DFT results

| compound | space group | method | cell volume per atom [Å³/atom] |
|---|---|---|---|
| orthorhombic CaCuGa₄ intermetallic | Cmcm | r2SCAN | 17.7 |